Computed values

At the r2SCAN+rVV10 on rescaled PBEsol geometries level, the (557) surface of Co [Fm-3m] (unreconstructed, vicinal to (111)) (remark: not checked against measurements) shows a work function Φ of 4.9 eV. In the lab, Co (fcc, Fm-3m) shows a work function of 5 eV.
At the DFT (r2SCAN) level, cleavage along a (10-10) plane doped with F at N sites in tantalum nitride [P-6m2] (WC-type structure, 2.95 F per nm² or 1 per 4 primitive cells of the plane, neutral cell, cut between atomic planes 1.70 Å apart, with N outermost on one side and Ta on the other, with F on the relaxed surface after cleaving) (remark: r2SCAN probably overstates the clean faces' magnetism; the clean faces are a reconstruction, which may need heat to form) shows a work function Φ (of the face with F, on the side cut with N outermost) of 3.6 eV.
According to DFT (PBEsol), the (221) surface of titanium nitride [Fm-3m] (bulk-terminated steps on Ti-terminated (111) terraces, second most stable edge termination in PBEsol at chemical potentials midway between the elemental limits, lowest-coordinated atom Ti (CN = 2), N deficit of 0.33 per step period versus bulk plus terraces) (remark: not checked against measurements) has a work function Φ of 4.0 eV. Experimentally, TiN (Fm-3m) has a work function of 3.74 eV (approximate value).
At the DFT (r2SCAN) level, brittle cleavage on a (111) plane containing an interstitial hydrogen layer in cobalt disilicide [Fm-3m] (fluorite prototype, 2.05 H/nm² or 1 per 4 primitive cells in the plane, uncharged cell, cleavage between planes with d = 1.53 Å, Si outermost on both fracture surfaces, H on the surface once the cleaved slab is relaxed) shows a work function Φ (of the face with H) of 5.0 eV.